Compound	Space group	Case	Method	Result
MgPd2As	Cmcm	(001) surface, 7.2 Å film	r2SCAN	average nearest-neighbor distance 2.531 Å; height difference between the highest and lowest nuclei in the film 6.046 Å; minimum nearest-neighbour distance 2.424 Å
rhombohedral KTlInTiCl$_6$	R3	-	MACE-MPA-0 (machine-learned potential)	mean atomic volume 31.0 Å^3/atom
monoclinic ordered MoSe$_{0.5}$S$_{1.5}$	Pm	-	MACE-MPA-0+D3(BJ) (machine-learned potential)	mean atomic volume 18.2 Å^3/atom
rhombohedral BaMgPdZn	R3m	substitutional cadmium impurity at the magnesium site (Cd$_{\mathrm{Mg}}$), 1 of 8 replaced	MS1	electronic density of states near the Fermi level (within about 0.4 eV) 0.530 states/eV per atom